Simulation summary

At the Boltzmann equation in the hybrid HSE06 level, LiCaAs (Pnma) shows an off-diagonal share of the lattice thermal conductivity at 300 K in an HSE06 BTE calculation of 4.00 %, a κL anisotropy (max/min) at 300 K from the HSE06 phonon BTE of 1.54, a κL along the lowest-κ direction at 300 K (HSE06, BTE) of 4.05 W/m·K, a mode-averaged relative phonon linewidth ⟨Γ/ω⟩ (HSE06 + BTE, 300 K) of 1.40 % and a directionally averaged HSE06 κL at 300 K of 5.33 W/m·K.